First-principles data

Q: What does DFT (r2SCAN) give for InAlWO₆ (space group P3̄1c, #163)?
A: The root mean square atomic displacement (O, ∥ c, 298 K) is 0.073 Å and the O RMS displacement ⊥ c at 298 K is 0.069 Å.

Task: estimate the r2SCAN+rVV10 result for SnGe7Te8 (space group R3m).
Answer: root mean square atomic displacement (Sn, ∥ c, 298 K) 0.113 Å, Sn RMS displacement ⊥ c at 298 K 0.113 Å, root mean square atomic displacement (Ge, ∥ c, 298 K) 0.119 Å, Ge RMS displacement ⊥ c at 298 K 0.121 Å, root mean square atomic displacement (Te, ∥ c, 298 K) 0.113 Å and Te RMS displacement ⊥ c at 298 K 0.102 Å

Task: estimate the DFT (r2SCAN) result for K3(CO3)F (space group R-3c).
Answer: root mean square atomic displacement (K, ∥ c, 298 K) 0.148 Å, K RMS displacement ⊥ c at 298 K 0.138 Å, root mean square atomic displacement (C, ∥ c, 298 K) 0.116 Å, C RMS displacement ⊥ c at 298 K 0.124 Å, root mean square atomic displacement (O, ∥ c, 298 K) 0.189 Å and O RMS displacement ⊥ c at 298 K 0.134 Å

Q: What does r2SCAN+rVV10 give for Cs3AlTe3 (space group P21/c)?
A: The Cs rms displacement from equilibrium along a, ⟨u_a²⟩^(1/2), at 298 K is 0.196 Å, the rms displacement u_rms of Cs along [010] at T = 298 K is 0.211 Å, the root mean square atomic displacement (Cs, ∥ c, 298 K) is 0.193 Å, the Al rms displacement from equilibrium along a, ⟨u_a²⟩^(1/2), at 298 K is 0.149 Å, the rms displacement u_rms of Al along [010] at T = 298 K is 0.149 Å and the root mean square atomic displacement (Al, ∥ c, 298 K) is 0.148 Å.